Calculations on Zn6Zr2Sc (space group P6/mmm) with r2SCAN yield a CIELAB lightness L* of 74, an a* of 1, a b* of 5 and a CIELAB chroma C* of 5.
Calculations on Rh2LaSbP (space group P4/nmm) with r2SCAN yield a CIELAB lightness L* of 72, an a* of 4, a b* of 0.00 and a CIELAB chroma C* of 4.
Calculations on Ni7Tb3B2 (space group P63/mmc) with r2SCAN yield a CIELAB lightness L* of 79, an a* of 3, a b* of 1 and a CIELAB chroma C* of 3.
With r2SCAN, we obtain for Rh4CaSr2As3 (space group P-4m2) a CIELAB lightness L* of 74, an a* of -1, a b* of 6 and a CIELAB chroma C* of 7.
Calculations on Mg4NiAg2 (space group R-3m) with r2SCAN yield a CIELAB lightness L* of 85, an a* of 3, a b* of -2 and a CIELAB chroma C* of 3.
Calculations on Hf2PdAl3 (space group P63/mmc) with r2SCAN yield a CIELAB lightness L* of 77, an a* of -2, a b* of 5 and a CIELAB chroma C* of 5.
Calculations on Al10Os2Yb (space group Cmcm) with r2SCAN yield a CIELAB lightness L* of 79, an a* of -1, a b* of -2 and a CIELAB chroma C* of 3.
Calculations on CuMo5Nb6 (space group Immm) with r2SCAN yield a CIELAB lightness L* of 83, an a* of 1, a b* of 5 and a CIELAB chroma C* of 5.
With r2SCAN, we obtain for Ga5Pt2Sr5 (space group C2/m) a CIELAB lightness L* of 79, an a* of 2, a b* of 7 and a CIELAB chroma C* of 7.
Calculations on Zn5Ir6Ti (space group Cmmm) with r2SCAN yield a CIELAB lightness L* of 74, an a* of 0.00, a b* of -5 and a CIELAB chroma C* of 5.
Calculations on Mg6IrGa2 (space group P-62m) with r2SCAN yield a CIELAB lightness L* of 86, an a* of 1, a b* of 5 and a CIELAB chroma C* of 5.
Calculations on PdCa3Sr (space group Amm2) with r2SCAN yield a CIELAB lightness L* of 85, an a* of 0.00, a b* of 14 and a CIELAB chroma C* of 14.
With r2SCAN, we obtain for Zn2Mg15Sr2 (space group R-3m) a CIELAB lightness L* of 92, an a* of 0.00, a b* of 0.00 and a CIELAB chroma C* of 0.00.
Calculations on Al2CaGe2 (space group P63/mmc) with r2SCAN yield a CIELAB lightness L* of 73, an a* of 0.00, a b* of -5 and a CIELAB chroma C* of 5.
Calculations on SnGa3Pt4Ca2 (space group P-4m2) with r2SCAN yield a CIELAB lightness L* of 85, an a* of -3, a b* of 11 and a CIELAB chroma C* of 12.
Calculations on In9MgSc2 (space group P4/mmm) with r2SCAN yield a CIELAB lightness L* of 89, an a* of 0.00, a b* of 5 and a CIELAB chroma C* of 5.
With r2SCAN, we obtain for MoTiB4 (space group Immm) a CIELAB lightness L* of 85, an a* of -2, a b* of 11 and a CIELAB chroma C* of 12.
Calculations on Pd5Te (space group C2/m) with r2SCAN yield a CIELAB lightness L* of 80, an a* of 2, a b* of 5 and a CIELAB chroma C* of 5.
With r2SCAN, we obtain for Hf3MnRh2 (space group P4/mmm) a CIELAB lightness L* of 74, an a* of 2, a b* of -1 and a CIELAB chroma C* of 2.
With r2SCAN, we obtain for CdCu2Pr2 (space group C2/m) a CIELAB lightness L* of 78, an a* of 2, a b* of 10 and a CIELAB chroma C* of 10.
With r2SCAN, we obtain for RhSc2GeSi (space group C2/m) a CIELAB lightness L* of 74, an a* of 0.00, a b* of 1 and a CIELAB chroma C* of 1.
Calculations on AlCo4Y (space group F-43m) with r2SCAN yield a CIELAB lightness L* of 81, an a* of -1, a b* of 5 and a CIELAB chroma C* of 5.
With r2SCAN, we obtain for ZnAgRu (space group P4/nmm) a CIELAB lightness L* of 83, an a* of 4, a b* of 2 and a CIELAB chroma C* of 4.
With r2SCAN, we obtain for SnIrSc (space group P-62m) a CIELAB lightness L* of 74, an a* of -1, a b* of -1 and a CIELAB chroma C* of 1.